hybrid DFT (HSE06) predicts that a Mg–C defect pair (MgAl–CO) in alpha-Al₂O₃ (space group No. 167) (charge 0, spin 1/2, about C1 symmetry, nucleus: Al with 6 O at 1.83 to 1.98 Å, 2.88 Å from the atom with the most spin) (remark: the isotropic part lacks core polarization) has a principal ²⁷Al hyperfine coupling of smallest magnitude of 16.9 MHz, a ²⁷Al principal hyperfine constant Aii (middle in magnitude) of 17.7 MHz and a principal ²⁷Al hyperfine coupling of largest magnitude of 22.3 MHz.

hybrid DFT (HSE06) gives Au at the Al position (AuAl) in AlN (charge +2, spin 1, about C3v symmetry, nucleus: Al with 4 N at 1.87 to 1.96 Å, 3.11 Å from the atom with the most spin, mean of 3 alike) (remark: the isotropic part lacks core polarization) a principal ²⁷Al hyperfine coupling of smallest magnitude of 1.52 MHz, a ²⁷Al principal hyperfine constant Aii (middle in magnitude) of 1.97 MHz and a principal ²⁷Al hyperfine coupling of largest magnitude of 2.78 MHz.